| Crystal | Symmetry | System | Theory | Remark | Formation enthalpy [eV] |
|---|---|---|---|---|---|
| Ni<sub>3</sub>CoSi<sub>8</sub> | Pm-3m | neutral Si vacancy, vs. pure elements, 24 atoms/cell | SCAN | doubtful: it includes the strain energy of another functional's geometry | 1.7 |
| hexagonal pentatantalum trisilicide | P6<sub>3</sub>/mcm | neutral C in an interstitial position, 32-atom simulation cell, Ta-rich chemical potentials | r²SCAN | - | -3.1 |
| TaNbCN | R3m | neutral Ta-on-Nb antisite, 28-atom cell, from the pure elements | PET-OMat-S (machine-learned potential) | - | -0.1 |
| Ga<sub>6</sub>P<sub>5</sub>As | P3m1 | neutral Ga vacancy (site 6 of 6), vs. pure elements, 36 atoms/cell | r²SCAN | doubtful: it includes the strain energy of another functional's geometry | 3.5 |
| ordered MgSe<sub>0.75</sub>Te<sub>0.25</sub> | Cm | neutral Mg vacancy (site 1 of 4), vs. pure elements, 32 atoms/cell | PBEsol | - | 4.6 |
| Mo4S2Se3Te3 | P3m1 | neutral Te vacancy (site 2 of 3), 36-atom cell, from the pure elements | r2SCAN+rVV10 | - | 2.0 |
| ordered Cd<sub>0.5</sub>Zn<sub>0.5</sub>O | P3m1 | neutral O vacancy (next to 4 Zn), vs. pure elements, 32 atoms/cell | PBEsol+D3 | doubtful: it includes the strain energy of another functional's geometry | 4.5 |
| WVS4 | P-6m2, No. 187 | neutral vanadium interstitial, 24-atom cell, from the pure elements | SevenNet-l3i5 (machine-learned potential) | doubtful: it includes the strain energy of another functional's geometry | -0.8 |
| ordered MoSSe<sub>0.5</sub>Te<sub>0.5</sub> | P3m1 | neutral Te vacancy, vs. pure elements, 24 atoms/cell | PBE+D3(BJ) | - | 1.9 |
| ordered In<sub>0.5</sub>Ga<sub>0.5</sub>P<sub>0.5</sub>As<sub>0.5</sub> | R3m | neutral Ga vacancy, vs. pure elements, 28 atoms/cell | PBEsol | doubtful: it includes the strain energy of another functional's geometry | 3.8 |
| pyrite-type nickel diarsenide | - | neutral Ni vacancy, 24-atom simulation cell, As-rich chemical potentials | LDA | doubtful: it includes the strain energy of another functional's geometry | 2.2 |
| perovskite MgCNi<sub>3</sub> | - | neutral C vacancy, vs. pure elements, 35 atoms/cell | r²SCAN | doubtful: it includes the strain energy of another functional's geometry | 0.1 |